According to DFT (r2SCAN), Fe4AlSi3 [Im-3m] has a K0 of 262 GPa.
At the r2SCAN+rVV10 level, HgNbHS2 [P-6m2] shows a K0 of 48 GPa.
According to r2SCAN+D4, Y3C2Cl2 [R-3m] has a K0 of 47 GPa.
According to DFT (PBEsol), tetragonal Dy2Ni2Pb [P4/mbm] has a K0 of 91 GPa.
Measurements on V2O5 (Pmmn) find a bulk modulus of 50 GPa. At the r2SCAN+rVV10 level, high-pressure δ-vanadium(V) oxide shows a K0 of 142 GPa.
According to DFT (r2SCAN), tetragonal Ni2RuAl3 [P4/mmm] has a K0 of 189 GPa.
According to DFT (r2SCAN), tetragonal CaAg2Sc2V2SiO12 [I41/acd] has a K0 of 114 GPa.
At the r2SCAN+D4 level, HfI2 [P63/mmc] shows a K0 of 28 GPa.
At the r2SCAN+rVV10 level, tetragonal TlGeTe2 [I4/mcm] shows a K0 of 30 GPa.
At the DFT (r2SCAN) level, monoclinic WBO3 [C2/c] shows a K0 of 303 GPa.
At the DFT (r2SCAN) level, cubic Be3Sc2Th3O12 [Ia-3d] shows a K0 of 183 GPa.
At the r2SCAN+rVV10 level, orthorhombic Hg3TaW2S6 [Pmc21] shows a K0 of 54 GPa.